DFT results

harmonic transition-state theory on optB88-vdW//rev-vdW-DF2 gives O2* dissociation to 2 O* on Rh(211) pre-covered with 5.6 Cl atoms/nm² (A = 1.07 nm²) (remark: the same calculation in rev-vdW-DF2 missed its lab check on clean surfaces' barriers; any barrier to entering the layer is left out; the saddle is mainly another motion than the bond's breaking) a log10 of the unblocked reaction probability per gas-surface encounter at 300 °C (no blocking by the layer) of 0.0. harmonic transition-state theory on optB88-vdW//rev-vdW-DF2 predicts that CH3OH* → CH2OH* + H* on Ru(10-15) precovered with 0.6 cymene nm⁻² (1.69 nm² cell, cymene: p-cymene) (remark: the same calculation in rev-vdW-DF2 missed its lab check on clean surfaces' barriers; the search may have missed a lower arrangement of the layer; any barrier to entering the layer is left out) has a log10 of the unblocked reaction probability per gas-surface encounter at 300 °C (no blocking by the layer) of -0.1.